First-principles data

r²SCAN run on La3P4Rh7 (space group No. 12) finished: La 5d PDOS at EF (states/eV/La atom) = 0.42, La 4f PDOS at EF (states/eV/La atom) = 0.088, Rh 4d PDOS at EF (states/eV/Rh atom) = 0.72, P 3p PDOS at EF (states/eV/P atom) = 0.43
r²SCAN+rVV10 run on K4Si(P2S6)2 (space group C2/c) finished: nearest-neighbour P–S distance = 1.96 angstrom, nearest-neighbour Si–S distance = 2.13 angstrom, nearest-neighbour K–S distance = 3.15 angstrom
r²SCAN run on La2RhIr3Si4 (space group P-4m2) finished: optical reflectivity R at 450 nm = 42 %, optical reflectivity R at 550 nm = 43 %, optical reflectivity R at 633 nm = 44 %, optical reflectivity R at 650 nm = 44 %
r²SCAN run on Cu2SiZn (space group No. 160) finished: mean Bader basin volume V_Bader of Cu = 12.1 Å³, mean Bader basin volume V_Bader of Zn = 12.8 Å³, mean Bader basin volume V_Bader of Si = 12.8 Å³
r²SCAN+rVV10 run on Cs2(SeH)I (space group P21/m) finished: nearest-neighbour H–Se distance = 1.48 angstrom, nearest-neighbour H–I distance = 2.91 angstrom, nearest-neighbour Cs–Se distance = 3.76 angstrom
r²SCAN+rVV10 run on C14H14Br4Hg2S2 (space group No. 15) finished: principal component of the electric field gradient at the sulfur site = -20.8 ×10²¹ V/m², EFG asymmetry (S) = 0.69, magnitude of the S quadrupole coupling constant = 34.8 MHz, highest pure quadrupole resonance frequency of sulfur = 18.7 MHz
r²SCAN run on La2Si2Sr (space group No. 127) finished: elastic constant C11 = 89.9 GPa, elastic constant C12 = 44.4 GPa, elastic constant C13 = 27.6 GPa, elastic constant C33 = 100 GPa, elastic constant C44 = 38.2 GPa, elastic constant C66 = 40.8 GPa
r²SCAN+U run on MnO7P2V (space group No. 5) finished: nearest-neighbour P–O distance = 1.51 angstrom, nearest-neighbour V–O distance = 2.12 angstrom, nearest-neighbour Mn–O distance = 2.15 angstrom